formula, space group, functional, result
MnSe2, Cmce, r2SCAN+rVV10, ε2 at 3 eV excluding the intraband (Drude) term 11; ε2 at 5 eV excluding the intraband (Drude) term 5.4
Hf2Rh5P, Pbam, DFT-r2SCAN, ε2 at 3 eV excluding the intraband (Drude) term 18; ε2 at 5 eV excluding the intraband (Drude) term 16
MgPt2RhO6, "Cmmm, no. 65", DFT-r2SCAN, ε2 at 3 eV excluding the intraband (Drude) term 8.0; ε2 at 5 eV excluding the intraband (Drude) term 6.2
YTi2CoIr, "I4mm, no. 107", DFT-r2SCAN, ε2 at 3 eV excluding the intraband (Drude) term 16; ε2 at 5 eV excluding the intraband (Drude) term 12
LaAu7Zn5, "Imm2, no. 44", DFT-r2SCAN, ε2 at 0.5 eV excluding the intraband (Drude) term 121; ε2 at 0.75 eV excluding the intraband (Drude) term 88; ε2 at 1 eV excluding the intraband (Drude) term 52; ε2 at 1.25 eV excluding the intraband (Drude) term 40; ε2 at 1.5 eV excluding the intraband (Drude) term 30; ε2 at 2 eV excluding the intraband (Drude) term 18
Ru2Ir3, "P2_1/m, no. 11", DFT-r2SCAN, ε2 at 0.5 eV excluding the intraband (Drude) term 89; ε2 at 0.75 eV excluding the intraband (Drude) term 51; ε2 at 1 eV excluding the intraband (Drude) term 40; ε2 at 1.25 eV excluding the intraband (Drude) term 44; ε2 at 1.5 eV excluding the intraband (Drude) term 37; ε2 at 2 eV excluding the intraband (Drude) term 38
LiMgPdSb, "F-43m, no. 216", DFT-r2SCAN, ε2 at 0.5 eV excluding the intraband (Drude) term 12; ε2 at 0.75 eV excluding the intraband (Drude) term 11; ε2 at 1 eV excluding the intraband (Drude) term 12; ε2 at 1.25 eV excluding the intraband (Drude) term 9.0; ε2 at 1.5 eV excluding the intraband (Drude) term 8.2; ε2 at 2 eV excluding the intraband (Drude) term 13
Ca2AgSb, "Fm-3m, no. 225", r2SCAN+rVV10, ε2 at 0.5 eV excluding the intraband (Drude) term 76; ε2 at 0.75 eV excluding the intraband (Drude) term 71; ε2 at 1 eV excluding the intraband (Drude) term 31; ε2 at 1.25 eV excluding the intraband (Drude) term 17; ε2 at 1.5 eV excluding the intraband (Drude) term 12; ε2 at 2 eV excluding the intraband (Drude) term 10
Ni6B2As, "Immm, no. 71", DFT-r2SCAN, ε2 at 3 eV excluding the intraband (Drude) term 9.6; ε2 at 5 eV excluding the intraband (Drude) term 7.6
Sc3IrC4, "Immm, no. 71", DFT-r2SCAN, ε2 at 0.5 eV excluding the intraband (Drude) term 8.2; ε2 at 0.75 eV excluding the intraband (Drude) term 6.8; ε2 at 1 eV excluding the intraband (Drude) term 8.7; ε2 at 1.25 eV excluding the intraband (Drude) term 12; ε2 at 1.5 eV excluding the intraband (Drude) term 11; ε2 at 2 eV excluding the intraband (Drude) term 10
BaSrAg2, Fm-3m, DFT-r2SCAN, ε2 at 3 eV excluding the intraband (Drude) term 7.8; ε2 at 5 eV excluding the intraband (Drude) term 3.6
SrZnGa3, "I4mm, no. 107", DFT-r2SCAN, ε2 at 0.5 eV excluding the intraband (Drude) term 30; ε2 at 0.75 eV excluding the intraband (Drude) term 21; ε2 at 1 eV excluding the intraband (Drude) term 15; ε2 at 1.25 eV excluding the intraband (Drude) term 13; ε2 at 1.5 eV excluding the intraband (Drude) term 19; ε2 at 2 eV excluding the intraband (Drude) term 22
CaCo2B2, "Fddd, no. 70", DFT-r2SCAN, ε2 at 0.5 eV excluding the intraband (Drude) term 41; ε2 at 0.75 eV excluding the intraband (Drude) term 28; ε2 at 1 eV excluding the intraband (Drude) term 38; ε2 at 1.25 eV excluding the intraband (Drude) term 27; ε2 at 1.5 eV excluding the intraband (Drude) term 27; ε2 at 2 eV excluding the intraband (Drude) term 20
Y6PtSe2S3, C2/m, DFT-r2SCAN, ε2 at 0.5 eV excluding the intraband (Drude) term 55; ε2 at 0.75 eV excluding the intraband (Drude) term 34; ε2 at 1 eV excluding the intraband (Drude) term 28; ε2 at 1.25 eV excluding the intraband (Drude) term 18; ε2 at 1.5 eV excluding the intraband (Drude) term 13; ε2 at 2 eV excluding the intraband (Drude) term 6.2
AgGa11Sn, "C2/m, no. 12", DFT-r2SCAN, ε2 at 0.5 eV excluding the intraband (Drude) term 274; ε2 at 0.75 eV excluding the intraband (Drude) term 169; ε2 at 1 eV excluding the intraband (Drude) term 106; ε2 at 1.25 eV excluding the intraband (Drude) term 70; ε2 at 1.5 eV excluding the intraband (Drude) term 46; ε2 at 2 eV excluding the intraband (Drude) term 23
Y2CuN, "Cmcm, no. 63", DFT-r2SCAN, ε2 at 3 eV excluding the intraband (Drude) term 8.6; ε2 at 5 eV excluding the intraband (Drude) term 6.6